Computed values

At the r²SCAN level, Cd<sub>3</sub>Se<sub>7</sub>Zn<sub>4</sub> (space group R3m, No. 160) (under biaxial strain of +2% in the (0001) plane, other dimensions fixed) shows a lowest optical phonon frequency at Γ (imaginary shown as negative) of 22.41 1/cm.

According to PET-OMat-S+D3(BJ) (machine-learned potential), Cl<sub>4</sub>LiY (space group C2/m, No. 12) (+2% strain along the [010] axis, no transverse cell relaxation) has a lowest optical phonon frequency at Γ (imaginary shown as negative) of 72.95 1/cm.

At the BEEF-vdW level, GaPtSc (space group P6<sub>3</sub>/mmc, No. 194) (same cell size and shape as TiPtGa) shows a lowest optical phonon frequency at Γ (imaginary shown as negative) of 86.89 1/cm.

According to PBEsol, Ga<sub>2</sub>O<sub>4</sub>Sr (space group P2<sub>1</sub>, No. 4) has a lowest optical phonon frequency at Γ (imaginary shown as negative) of 64.49 1/cm, a mean high-frequency relative permittivity of 3.451 and a directionally averaged long-wavelength refractive index of 1.858.

At the r²SCAN level, ordered Ga<sub>0.125</sub>Al<sub>0.875</sub>N (space group Cmmm, No. 65) (+2% (001) biaxial strain) shows a lowest optical phonon frequency at Γ (imaginary shown as negative) of 170.8 1/cm, an average lattice thermal conductivity at 300 K of 22.63 W/(m K) and an average κ<sub>L</sub> at 300 K (isotopically pure) of 22.71 W/(m K).

According to HSE06, Mg2NbPd3 (space group P4/mmm) (+2% biaxial strain in the (100) plane, other dimensions held) has a lowest optical phonon frequency at Γ (imaginary shown as negative) of 75.18 1/cm.

At the PBEsol level, F<sub>5</sub>SrTi (space group C2/c, No. 15) shows a lowest optical phonon frequency at Γ (imaginary shown as negative) of 43.82 1/cm.

According to PET-OMAD-S+D3(BJ) (machine-learned potential), BiIS (space group C2/m, No. 12) has a lowest optical phonon frequency at Γ (imaginary shown as negative) of 39.16 1/cm.

At the PET-OMAD-S (machine-learned potential) level, InGa3AsBi3 (space group R3m) shows a lowest optical phonon frequency at Γ (imaginary shown as negative) of 18.67 1/cm.

According to PET-OMat-S (machine-learned potential), TiCr2CN2 (space group P3m1) has a lowest optical phonon frequency at Γ (imaginary shown as negative) of 203.2 1/cm.

At the PET-OMAD-S (machine-learned potential) level, ordered Cd<sub>0.4</sub>Hg<sub>0.4</sub>Zn<sub>0.2</sub>Se (space group Cm, No. 8) (+1.5% (001) biaxial strain) shows a lowest optical phonon frequency at Γ (imaginary shown as negative) of 23.01 1/cm.

According to rVV10, NbWSe2Te2 (space group P-6m2) has a lowest optical phonon frequency at Γ (imaginary shown as negative) of 20.13 1/cm.

According to LDA, ordered PbS<sub>0.25</sub>Se<sub>0.5</sub>Te<sub>0.25</sub> (space group R3m, No. 160) has a lowest optical phonon frequency at Γ (imaginary shown as negative) of 32.17 1/cm.

According to Stillinger-Weber (force field), ordered Cd<sub>0.8</sub>Hg<sub>0.2</sub>S<sub>0.6</sub>Te<sub>0.4</sub> (space group R3m, No. 160) (shear strain of +6.75% between the [11-20] and [1-100] directions) has a lowest optical phonon frequency at Γ (imaginary shown as negative) of 34.70 1/cm.

According to r²SCAN, BiIn<sub>4</sub>Sb<sub>3</sub> (space group I4mm, No. 107) (under 2 GPa pressure) has a lowest optical phonon frequency at Γ (imaginary shown as negative) of 34.88 1/cm.

At the MACE-MPA-0 (machine-learned potential) level, Al<sub>6</sub>Ga<sub>2</sub>Mn (space group P-62m, No. 189) shows a lowest optical phonon frequency at Γ (imaginary shown as negative) of 91.37 1/cm.

At the PET-MAD-S 1.6 (machine-learned potential) level, Ti2NbAl3 (space group Cmmm) shows a lowest optical phonon frequency at Γ (imaginary shown as negative) of 209.4 1/cm.

At the HSE06 level, PdZn<sub>5</sub> (space group P-62m, No. 189) shows a lowest optical phonon frequency at Γ (imaginary shown as negative) of 102.0 1/cm.

At the vdW-DF-cx level, Sc2RuPt (space group P4/mmm) shows a lowest optical phonon frequency at Γ (imaginary shown as negative) of 126.1 1/cm.

At the r²SCAN level, wurtzite BeO (space group P6<sub>3</sub>mc, No. 186) (-2% (10-10) biaxial strain) shows a lowest optical phonon frequency at Γ (imaginary shown as negative) of 339.4 1/cm, an average lattice thermal conductivity at 300 K of 411.1 W/(m K), a basal-plane (⊥ c) lattice thermal conductivity at T = 300 K of 406.6 W/(m K), a c-axis lattice thermal conductivity at 300 K of 420.1 W/(m K) and an average κ<sub>L</sub> at 300 K (isotopically pure) of 420.5 W/(m K). As measured, unstrained BeO (P63mc) has a thermal conductivity of 260 W/(m K) (ceramic, 293 K). As measured, unstrained BeO (bromellite, P63mc) has a thermal conductivity of 370 W/(m K) (in the basal plane). As measured, unstrained BeO (wurtzite, P63mc) has a thermal conductivity of 250 W/(m K) (ceramic).

According to PBEsol, Li2RaGeSe4 (space group I-42m) (+1.6% biaxial strain in the (001) plane) has a lowest optical phonon frequency at Γ (imaginary shown as negative) of 53.21 1/cm.

According to r²SCAN+D3(BJ), HfO<sub>8</sub>W<sub>2</sub> (space group P-3m1, No. 164) (+1.6% (0001) biaxial strain) (remark: doubtful: it relaxed to a cell whose proportions differ from the given one's by over 8%) has a lowest optical phonon frequency at Γ (imaginary shown as negative) of 48.03 1/cm.

According to HSEsol, SeSiY<sub>2</sub> (space group P4/mmm, No. 123) has a lowest optical phonon frequency at Γ (imaginary shown as negative) of 102.7 1/cm.

According to r²SCAN, Mg4AuGa (space group I422) has a lowest optical phonon frequency at Γ (imaginary shown as negative) of 94.07 1/cm.